Simulation summary

[r2SCAN] a-InGaZnO (In:Ga:Zn = 1:3:6), Zn atom (bonded to 4 O; 3.59 Å from the defect) at an O vacancy holding one H (charge -1; as H on metal; the missing O was bonded to 1 Ga and 2 Zn; nearest metals Ga at 1.8 Å, Zn at 1.9 Å, Zn at 2.5 Å, Ga at 2.9 Å and Zn at 3.4 Å) (remark: such values missed their lab check; a learned potential made the glass; it may ionize in a larger cell; metals trap two of the electrons, and in HSE06 such forms are almost never as stable as charge +1): zinc-67 quadrupolar coupling C_Q = -17.3 MHz, EFG tensor asymmetry = 0.72
[r2SCAN] a-InGaZnO (In:Ga:Zn = 5:1:3), Zn atom (bonded to 4 O and 1 H; to 5 O without the defect; 1.72 Å from the defect) at an O vacancy holding two H (charge 0; as two H on metals; the missing O was bonded to 2 In, 1 Ga and 1 Zn; nearest metals Zn at 2.1 Å, Ga at 2.1 Å, In at 2.2 Å, In at 2.3 Å and In at 3.4 Å) (remark: such values missed their lab check; a learned potential made the glass): zinc-67 quadrupolar coupling C_Q = 15.2 MHz, EFG tensor asymmetry = 0.13
[HSE06 on r²SCAN geometries] a-InGaZnO (In:Ga:Zn = 5:1:6), Zn atom (bonded to 4 O; 2.49 Å from the defect) at an O vacancy holding two H (charge 0; as one H on metal and a hydroxyl; the missing O was bonded to 2 In and 1 Ga; nearest metals Ga at 1.9 Å, In at 2.3 Å, In at 2.5 Å, Zn at 3.2 Å and Zn at 3.8 Å) (remark: such values missed their lab check; a learned potential made the glass; it may ionize in a larger cell): zinc-67 quadrupolar coupling C_Q = 25.4 MHz
[r2SCAN] amorphous In-Zn mixed oxide with a molar In-to-Zn ratio of 1:5, Zn atom (bonded to 4 O; 3.68 Å from the defect) at interstitial H (charge -1; as a hydroxyl; nearest metals Zn at 2.3 Å, Zn at 2.3 Å, Zn at 2.5 Å, Zn at 2.5 Å and In at 2.6 Å) (remark: such values missed their lab check; a learned potential made the glass; it may ionize in a larger cell; metals trap two of the electrons, and in HSE06 such forms are almost never as stable as charge +1): zinc-67 quadrupolar coupling C_Q = 18.6 MHz, EFG tensor asymmetry = 0.46
[HSE06 on r²SCAN geometries] amorphous In-Zn oxide (In:Zn = 1:3), Zn atom (neighbours O at 1.90, 1.93 and 2.11 Å; H at 1.55 Å; nearest metal Zn at 2.55 Å; 1.55 Å from the defect) at an O vacancy with one H 3.5 Å away (charge -1; as H on metal; the missing O was bonded to 1 In and 3 Zn; the metals nearest to the vacant site are Zn at 1.5 Å, Zn at 2.0 Å, Zn at 2.1 Å, In at 2.1 Å and In at 3.5 Å) (remark: such values missed their lab check; a learned potential made the glass; it may ionize in a larger cell; metals trap two of the electrons, and in HSE06 such forms are almost never as stable as charge +1; the sign means little, as η is near 1): zinc-67 quadrupolar coupling C_Q = -29.5 MHz, EFG tensor asymmetry = 0.85
[HSE06 on r²SCAN geometries] amorphous In-Zn oxide (In:Zn = 2:1), Zn atom (bonded to 4 O; 3.98 Å from the defect) at an O vacancy holding two H (charge +2; as one H on metal and a hydroxyl; the missing O was bonded to 4 In; nearest metals In at 1.9 Å, In at 2.0 Å, In at 2.4 Å, In at 2.6 Å and In at 3.3 Å) (remark: such values missed their lab check; a learned potential made the glass; includes a lasting rearrangement of the glass): zinc-67 quadrupolar coupling C_Q = 44.4 MHz
[HSE06 on r²SCAN geometries] a-InGaZnO (In:Ga:Zn = 1:1:2), Zn atom (bonded to 4 O; 2.71 Å from the defect) at interstitial H (charge -1; as a hydroxyl; nearest metals Zn at 2.4 Å, Zn at 2.5 Å, Zn at 2.6 Å, Zn at 2.7 Å and In at 2.8 Å) (remark: such values missed their lab check; a learned potential made the glass; it may ionize in a larger cell; metals trap two of the electrons, and in HSE06 such forms are almost never as stable as charge +1): zinc-67 quadrupolar coupling C_Q = 6.7 MHz
[r2SCAN] amorphous Ga-Zn mixed oxide with a molar Ga-to-Zn ratio of 1:1, Zn atom (bonded to 4 O; 2.43 Å from the defect) at interstitial H (charge -1; as a hydroxyl; nearest metals Zn at 2.4 Å, Zn at 2.4 Å, Zn at 2.6 Å, Zn at 2.7 Å and Zn at 3.2 Å) (remark: such values missed their lab check; a learned potential made the glass; metals trap two of the electrons; includes a lasting rearrangement of the glass): zinc-67 quadrupolar coupling C_Q = -7.8 MHz, EFG tensor asymmetry = 0.45
[LAK on r²SCAN geometries] amorphous Ga-Zn mixed oxide with a molar Ga-to-Zn ratio of 1:5, Zn atom (bonded to 4 O; 3.91 Å from the defect) (the lower in coupling of 2 such) at an O vacancy holding two H (charge +2; as one H on metal and a hydroxyl; the missing O was bonded to 4 Zn; nearest metals Zn at 1.9 Å, Zn at 2.0 Å, Zn at 2.4 Å, Zn at 2.7 Å and Zn at 3.5 Å) (remark: such values missed their lab check; a learned potential made the glass): zinc-67 quadrupolar coupling C_Q = -8.1 MHz
[HSE06 on r²SCAN geometries] amorphous Ga-Zn mixed oxide with a molar Ga-to-Zn ratio of 1:2, Zn atom (bonded to 4 O; 3.96 Å from the defect) at an O vacancy (charge +2; the missing O was bonded to 1 Ga and 2 Zn; nearest metals Zn at 1.7 Å, Ga at 2.6 Å, Zn at 3.1 Å, Zn at 3.2 Å and Ga at 3.3 Å) (remark: such values missed their lab check; a learned potential made the glass; the sign means little, as η is near 1): zinc-67 quadrupolar coupling C_Q = 15.7 MHz
[HSE06 on r²SCAN geometries] a-InGaZnO (In:Ga:Zn = 2:1:3), Zn atom (neighbours O at 1.93, 2.02 and 2.05 Å; H at 1.59 Å; nearest metal In at 2.82 Å; 1.59 Å from the defect) at an O vacancy holding two H (charge 0; as two H on metals; the missing O was bonded to 1 Ga and 3 Zn; nearest metals Zn at 1.9 Å, Zn at 2.0 Å, Zn at 2.5 Å, Ga at 3.2 Å and Zn at 3.3 Å) (remark: such values missed their lab check; a learned potential made the glass): zinc-67 quadrupolar coupling C_Q = -28.8 MHz, EFG tensor asymmetry = 0.15
[r2SCAN] a-InGaZnO (In:Ga:Zn = 1:3:2), Zn atom (bonded to 5 O; 3.90 Å from the defect) at an O vacancy (charge 0; the missing O was bonded to 1 In and 2 Ga; nearest metals Ga at 1.8 Å, In at 1.8 Å, Ga at 2.8 Å, Ga at 3.3 Å and Zn at 3.3 Å) (remark: such values missed their lab check; a learned potential made the glass): zinc-67 quadrupolar coupling C_Q = 8.1 MHz, EFG tensor asymmetry = 0.57
[r2SCAN] amorphous InGaZnO4 of low density (5.24 g/cm³), Zn atom (bonded to 4 O; 3.55 Å from the defect) at an O vacancy with one H 2.6 Å away (charge -1; as H on metal; the missing O was bonded to 2 In and 2 Zn; the metals nearest to the vacant site are In at 1.6 Å, In at 2.0 Å, Zn at 2.2 Å, Zn at 2.3 Å and Ga at 3.4 Å) (remark: such values missed their lab check; a learned potential made the glass; metals trap two of the electrons, and in HSE06 such forms are almost never as stable as charge +1): zinc-67 quadrupolar coupling C_Q = -37.6 MHz, EFG tensor asymmetry = 0.33
[LAK on r²SCAN geometries] a-InGaZnO (In:Ga:Zn = 1:1:4), Zn atom (bonded to 4 O; 3.73 Å from the defect) at an O vacancy holding one H (charge -1; as H on metal; the missing O was bonded to 1 In, 1 Ga and 2 Zn; nearest metals Ga at 1.9 Å, Zn at 2.1 Å, In at 2.4 Å, Zn at 2.6 Å and In at 3.3 Å) (remark: such values missed their lab check; a learned potential made the glass; it may ionize in a larger cell; metals trap two of the electrons, and in HSE06 such forms are almost never as stable as charge +1): zinc-67 quadrupolar coupling C_Q = 24.8 MHz
[LAK on r²SCAN geometries] amorphous Ga-Zn mixed oxide with a molar Ga-to-Zn ratio of 2:1, Zn atom (bonded to 4 O at 1.91 to 2.13 Å), quenched, defect-free, sample ID 6 (remark: such values missed their lab check; a learned potential made the glass; the sign means little, as η is near 1): zinc-67 quadrupolar coupling C_Q = 33.8 MHz
[LAK on r²SCAN geometries] amorphous In-Zn mixed oxide with a molar In-to-Zn ratio of 1:2, Zn atom (neighbours O at 1.94, 1.96 and 2.03 Å; H at 1.66 Å; nearest metal Zn at 2.95 Å; 1.66 Å from the defect) at an O vacancy holding one H (charge +1; as H on metal; the missing O was bonded to 4 Zn; nearest metals Zn at 1.8 Å, Zn at 1.8 Å, Zn at 2.0 Å, Zn at 2.4 Å and Zn at 3.1 Å) (remark: such values missed their lab check; a learned potential made the glass): zinc-67 quadrupolar coupling C_Q = -13.5 MHz, EFG tensor asymmetry = 0.79